Calculated properties

Within LAK on r2SCAN geometries, an O atom (bonded to 1 Ga and 2 Zn; 3.00 Å from the defect) at an O vacancy holding one H (charge +1; as H on metal; the missing O was bonded to 1 Ga and 3 Zn; nearest metals Ga at 1.8 Å, Zn at 2.1 Å, Zn at 2.4 Å, Zn at 2.5 Å and In at 3.2 Å) in a-InGaZnO (In:Ga:Zn = 3:2:1) (remark: such values missed their lab check; a learned potential made the glass) is found to have a ¹⁷O quadrupole coupling constant (C_Q) of 4.09 MHz.

An O atom (bonded to 2 Ga and 1 Zn at 1.88 to 2.03 Å) in amorphous oxide of Ga and Zn in the atomic ratio 1:1 (melt-quench model no. 7, without defects) was studied in r2SCAN with semicore states (remark: such values missed their lab check; a learned potential made the glass), where its ¹⁷O quadrupole coupling constant (C_Q) equals 6.24 MHz.

An O atom (bonded to 1 In and 2 Zn; to 1 In and 3 Zn without the defect; 1.75 Å from the defect) at interstitial H (charge +1; as a hydroxyl; nearest metals Zn at 2.3 Å, Zn at 2.5 Å, Zn at 2.5 Å, In at 2.6 Å and Zn at 2.7 Å) in amorphous oxide of In and Zn in the atomic ratio 1:2 was studied in HSE06 on r2SCAN geometries (remark: such values missed their lab check; a learned potential made the glass), where its ¹⁷O quadrupole coupling constant (C_Q) equals 5.04 MHz.

Within LAK on r2SCAN geometries, an O atom (bonded to 2 Ga and 2 Zn; to 1 Ga and 2 Zn without the defect; 2.87 Å from the defect) at an O vacancy with one H 2.9 Å away (charge -1; as H on metal; the missing O was bonded to 2 In and 2 Ga; the metals nearest to the vacant site are Zn at 0.9 Å, In at 2.2 Å, In at 2.4 Å, Ga at 2.6 Å and Zn at 3.4 Å) in amorphous In-Ga-Zn oxide (In:Ga:Zn = 2:3:1) (remark: such values missed their lab check; a learned potential made the glass; metals trap two of the electrons, and in HSE06 such forms are almost never as stable as charge +1) is found to have a ¹⁷O quadrupole coupling constant (C_Q) of -3.43 MHz.

Within r2SCAN, an O atom (bonded to 2 Ga and 1 Zn; 2.72 Å from the defect) at interstitial H (charge -1; as a hydroxyl; nearest metals Ga at 2.4 Å, Zn at 2.5 Å, Zn at 2.6 Å, Zn at 2.6 Å and Ga at 2.7 Å) in amorphous oxide of Ga and Zn in the atomic ratio 2:1 (remark: such values missed their lab check; a learned potential made the glass; metals trap two of the electrons; includes a lasting rearrangement of the glass) is found to have a ¹⁷O quadrupole coupling constant (C_Q) of 3.79 MHz and a quadrupolar asymmetry parameter ηQ of 0.35.

An O atom (bonded to 3 Ga; 2.64 Å from the defect) at an O vacancy (charge 0; the missing O was bonded to 3 Ga; nearest metals Ga at 1.6 Å, Ga at 1.6 Å, Ga at 2.7 Å, Ga at 3.1 Å and Ga at 3.6 Å) in Ga2O3 in the amorphous state was studied in HSE06 on r2SCAN geometries (remark: such values missed their lab check; a learned potential made the glass), where its ¹⁷O quadrupole coupling constant (C_Q) equals 5.97 MHz.

Within LAK on r2SCAN geometries, an O atom (bonded to 2 In and 2 Zn at 1.95 to 2.15 Å) in amorphous oxide of In and Zn in the atomic ratio 2:1 (melt-quench model no. 7, without defects) (remark: such values missed their lab check; a learned potential made the glass) is found to have a ¹⁷O quadrupole coupling constant (C_Q) of 1.64 MHz.

An O atom (bonded to 1 In and 3 Zn at 1.93 to 2.12 Å) in a-InGaZnO (In:Ga:Zn = 2:1:3) (melt-quench model no. 6, without defects) was studied in LAK on r2SCAN geometries (remark: such values missed their lab check; a learned potential made the glass), where its ¹⁷O quadrupole coupling constant (C_Q) equals 1.01 MHz.